1. CaRhFeAsP in C2: PBEsol density 6.401 g/cm³, mean distance to the nearest neighbour 2.453 Å, mean distance from P to its 5 nearest neighbours 2.332 Å, mean distance from As to its 5 nearest neighbours 2.439 Å
2. Co2AlGa3 in Pn-3m: PBEsol density of states within about 0.4 eV of the Fermi level 0.611 states/eV per atom, energy of mixing from CoAl2 and CoGa2 in the Fm-3m structure -6.540 meV/atom
3. SrIrIn4 in Pmma: LDA energy of formation -0.42 eV/atom
4. Ba3NbSn2O9 in P-3m1: SevenNet-0 (machine-learned potential) volume 15.0 Å³/atom
5. VSnS4 in P2/c: HSE06+D3(BJ) density of states within about 0.4 eV of the Fermi level 0.052 states/eV per atom, spin polarisation near the Fermi level 97.57 %, largest spin moment on one atom 1.077 μB
6. CsCl-type CoSi in Pm-3m, Ti substituting for Co, 25% Ti: PBEsol+SOC density of states within about 0.4 eV of the Fermi level 0.710 states/eV per atom, net spin moment of the cell 1.101 μB, largest spin moment on one atom 0.397 μB, largest orbital moment on one atom, in size 0.021 μB
7. Hf3Ni4Si4 in Immm, Zr at the Hf position (Zr_Hf) (6-fold site), substitution level 1/9: PBEsol density of states within about 0.4 eV of the Fermi level 0.376 states/eV per atom
8. ZnGa4As4S in R3m, (11-20) slab, 7.9 Å thick film: PBEsol electron affinity 4.01 eV
9. Sc5Bi4Se in I4/mmm, (001) slab, 14.6 Å thick film: optPBE-vdW density of states within about 0.2 eV of the Fermi level 0.315 states/eV per atom
10. P2S3 in P21/c: PET-OMat-S+D3(BJ) (machine-learned potential) energy of formation -0.24 eV/atom; vs expt.: P2S3 (phase not stated): formation enthalpy -80 kJ/mol
11. Mn4SnO8 in C2/m, neutral O vacancy (V_O) (site 2 of 3), 26-atom supercell, referenced to the pure elements: r²SCAN (remark: not the ground state; doubtful: the cell, or its vacuum, may be too small for this result) defect formation energy 3.69 eV
12. ordered Sc0.4In0.2Al0.4N in Imm2, (010) slab, 4.4 Å thick film: HSE12 calculated smallest direct gap 3.027 eV
13. Ge2As2Te5 in P-3m1, Mo at the Ge position (Mo_Ge), substitution level 1/8: r²SCAN+rVV10 (remark: doubtful: the moment doesn't fit the electron count, so bands are partly filled on this k-mesh) net spin moment of the cell 3.533 μB, largest spin moment on one atom 2.312 μB
14. NiSe in R-3m, Sb at the Ni position (Sb_Ni), substitution level 1/14: LDA (remark: doubtful: it includes the strain energy of another functional's geometry) substitution energy 1.04 eV
15. Ga2AlAs2Sb in P3m1, Te at the As position (Te_As) (site 1 of 4), substitution level 1/12: PBEsol (remark: doubtful) substitution energy 0.55 eV
16. Ga5Al3N4P4 in R3m, C substituting for N (site 2 of 4), 1 in 12: HSE06 (remark: doubtful: it includes the strain energy of another functional's geometry) substitution energy 2.27 eV